{"compound": "HfO₂(-111) (monoclinic, chlorinated surface, 9.2 Cl/nm²)", "system": "reaction Hf* + 4 Cl* + PMe3(g) → Hf vacancy + HfCl4(PMe3)(g) at a top Hf atom (originally bonded to 4 O and 3 Cl), 1.31 nm² cell", "method": "r2SCAN+rVV10", "remark": "not checked against measurements; includes the strain of a crowded layer; may include a rearrangement of the surface", "overall reaction energy per atom removed [eV]": 0.41}
{"compound": "amorphous InGaZnO4 with 6.9 OH per nm²", "system": "bis(ethylcyclopentadienyl)ruthenium adsorbed, 1.16 nm² cell", "method": "rev-vdW-DF2//r2SCAN+rVV10", "remark": "not checked against measurements; crowded by its periodic images; one patch of a glass that a learned potential made; the slab has a lower form", "molecular adsorption energy (negative if bound) [eV]": -1.08}